According to r2SCAN+rVV10, HfCl4 adsorbed on fluorinated rutile SnO2(110), with 4.7 terminal F and 4.7 bridging F per nm² (coverage 0.78 per nm², intact) (remark: partly dissociated, with a bond stretched by over 18%; a bond of the surface opens) has a shortest Cl(adsorbate)-Sn(surface) bond length of 2.38 Å, a shortest Hf(adsorbate)-F(surface) bond length of 2.08 Å and a largest Δr(Hf–Cl) upon adsorption of 0.530 Å.